Simulation summary

Task: estimate the r2SCAN result for 99Ru Mössbauer spectroscopy of orthorhombic VMoRuPt in Pmmm, No. 47.
Answer: isomer shift (IS) at the Ru site relative to Ru metal -0.02 mm/s, ruthenium nuclear quadrupole coupling e²Qq 0.18 mm/s, EFG tensor eigenvalue Vzz for Ru 2.30 ×10²¹ V/m² and Ru-site field-gradient asymmetry parameter 0.82